Simulation summary

According to TASK, V_O with added N near the a-HfO₂/a-SiO₂ interface (z = 0.8 Å into amorphous SiO₂, with z = 0 at interface 1) (remark: one site in one model; the same calculation in HSE06 missed its lab check) has a transition level above valence band of amorphous HfO2 (+1/0) of 0.16 eV and a transition level above valence band of amorphous HfO2 (0/-1) of 0.99 eV.